Simulation summary

compound & space group & case & functional & remark & result & experiment \\
\hline
IrCoRhAl4 & Amm2 & - & WC & - & electronic DOS in a window of about ±0.4 eV centered on the Fermi energy 0.422 states/eV per atom & - \\
L12 MnNi₃ & No. 221 & - & TM & - & electronic DOS in a window of about ±0.4 eV centered on the Fermi energy 0.910 states/eV per atom; spin polarization near the Fermi level 4.17 %; largest atomic spin magnetic moment 3.353 Bohr magnetons & ordered moment = 3.18 μB (for Mn, ordered alloy, average Mn moment) \\
Ti2TaSn & P42/mmc & neutral Sn vacancy, 32-atom cell, from the pure elements & HSE06 & doubtful: it includes the strain energy of another functional's geometry & energy of formation 4.57 eV & - \\
Ge1 Ni1 Pt5 Si2 & No. 38 & - & PBEsol+DMFT & - & largest persistent d-electron local moment in the paramagnet 0.091 Bohr magnetons; largest equal-time local magnetic moment of any d shell 0.974 Bohr magnetons; quasi-particle mass in units of the bare band mass 1.202 & - \\
ordered Cd₀.₅Zn₀.₅S & No. 8 & (010) surface plane, 5.9-Å-thick slab & PBEsol+D3 & - & ionization potential 5.96 eV & - \\
Ga1 Ir2 Zn1 & No. 123 & neutral Zn-on-Ga antisite, 32-atom host supercell, chemical potentials taken from the elemental phases & rev-vdW-DF2 & doubtful: it includes the strain energy of another functional's geometry & energy of formation 0.58 eV & - \\
Mo1 Rh1 Ta1 Ti1 & No. 216 & (110) surface plane, 6.6-Å-thick slab & HSE06 & - & calculated E_gap 0.00 eV & - \\
Ni2 Si1 & No. 129 & (100) surface plane, 5.1-Å-thick slab & LDA & - & calculated E_gap 0.00 eV & bulk Ni2 Si1 (Pnma): band gap = 0 eV (metallic, no gap) \\
Ba2Au2SnAs & P-6m2 & (11-20) surface, 6.9 Å film & r²SCAN & - & E_surf 0.70 J m-2 & - \\
PdTe4 & Pmna & Se substituting for Te (4-fold site), 1 in 32 & rMS-RPBEl & doubtful: it includes the strain energy of another functional's geometry & substitution energy 0.29 eV & - \\
VMo7 & P4/mmm & Cr substituting for V, 1 in 4 & HSE06 & - & substitution energy 1.91 eV & - \\
Ca1 Ge2 O5 & No. 55 & substitutional Au on the Ca site, 1/4 substitution & HSE06 & - & calculated largest energy gap near the Fermi level 2.295 eV; calculated E_LUMO − E_HOMO 2.295 eV; cell spin magnetic moment 1 Bohr magnetons; largest atomic spin magnetic moment 0.582 Bohr magnetons & - \\